Simulation summary

Within r2SCAN with HSE06 band edges, Mo substituting for Al in CuAu-ordered GaAlAs₂ (chemically ordered alloy) (remark: such peaks were too low in GaN) is found to have an emission peak if radiative (hole capture at charge 0) of 0.96 eV.
Within r2SCAN with HSE06 band edges + a polaron self-interaction correction, B on Ga's site in α-Ga2O3 (space group R-3c) (remark: such peaks were too low in GaN) is found to have an emission peak if radiative (electron capture at charge +1) of 2.06 eV.
Within r2SCAN+rVV10 with HSE06 band edges, Ge substituting for As in As₂Se₃ (space group No. 12) (4i Wyckoff site, 6 Se neighbours, mean distance 2.68 Å) (remark: a charge may not be stable; such peaks were too low in GaN; this method missed its lab check on levels) is found to have an emission peak if radiative (electron capture at charge 0) of 0.36 eV.
Pd substituting for Ga in wurtzite GaN was studied in r2SCAN with HSE06 band edges (remark: such peaks were too low in GaN), where its emission peak if radiative (hole capture at charge -1) equals 1.76 eV.
Ru substituting for Sn in rutile SnO₂ (space group No. 136) was studied in r2SCAN with HSE06 band edges (remark: such peaks were too low in GaN), where its emission peak if radiative (hole capture at charge 0) equals 1.12 eV.
Within r2SCAN with HSE06 band edges, S substituting for Ge in GeSi₃ (space group No. 115) (chemically ordered alloy) (remark: such peaks were too low in GaN; this method missed its lab check on levels) is found to have an emission peak if radiative (electron capture at charge +2) of 0.50 eV.
The Ta interstitial in zinc-blende GaSb was studied in r2SCAN+rVV10 with HSE06 band edges (remark: an unsure finite-size correction; a lower state may be missing; such peaks were too low in GaN), where its emission peak if radiative (hole capture at charge +1) equals 0.27 eV.
Nb substituting for Hf in HfO₂ (space group No. 29) was studied in r2SCAN with HSE06 band edges (remark: such peaks were too low in GaN; this method missed its lab check on levels), where its emission peak if radiative (hole capture at charge 0) equals 2.95 eV.
The Al interstitial in 2H-WSe₂ was studied in r2SCAN+rVV10 with HSE06 band edges (remark: a lower state may be missing; such peaks were too low in GaN), where its emission peak if radiative (electron capture at charge +2) equals 1.12 eV.
Within r2SCAN with HSE06 band edges, P on Zr's site in HfZrO4 (space group P21) (an ordered alloy) (remark: such peaks were too low in GaN; this method missed its lab check on levels) is found to have an emission peak if radiative (hole capture at charge -1) of 1.66 eV.
Within r2SCAN+rVV10 with HSE06 band edges, Fe substituting for Ge in alpha-GeTe (space group No. 160) (remark: such peaks were too low in GaN; this method missed its lab check on levels) is found to have an emission peak if radiative (hole capture at charge -1) of 0.44 eV.
In substituting for Ba in rhombohedral BaTiO₃ (space group No. 160) was studied in r2SCAN with HSE06 band edges (remark: a charge may not be stable; such peaks were too low in GaN; this method missed its lab check on levels), where its emission peak if radiative (hole capture at charge 0) equals 1.67 eV.
Within r2SCAN with HSE06 band edges + a polaron self-interaction correction, Zr on Al's site in InAl7N8 (space group Cm) (an ordered alloy, on the 4b site with 4 N neighbours at a mean 1.90 Å) (remark: such peaks were too low in GaN; this method missed its lab check on levels) is found to have an emission peak if radiative (hole capture at charge 0) of 3.11 eV.
The H interstitial in h-BN (space group No. 194) was studied in r2SCAN+rVV10 with HSE06 band edges (remark: such peaks were too low in GaN), where its emission peak if radiative (electron capture at charge 0) equals 1.92 eV.
Re substituting for C in 4H-SiC (substitutional site 2a, coordination number 4 with Si ligands, mean bond length at the site 1.89 Å) was studied in r2SCAN with HSE06 band edges (remark: such peaks were too low in GaN), where its emission peak if radiative (hole capture at charge 0) equals 1.55 eV.
The As interstitial in gamma-InSe (space group No. 160) was studied in r2SCAN+rVV10 with HSE06 band edges (remark: a lower state may be missing; such peaks were too low in GaN), where its emission peak if radiative (hole capture at charge -1) equals 0.52 eV.